ZrSnS2Te2 [Pm], nanosheet, 2-layer
functional: r2SCAN+D3(BJ)
⟨dNN⟩: 2.663 angstrom
thickness excluding van der Waals radii: 9.749 angstrom
mean spacing of neighbouring layers: 6.482 angstrom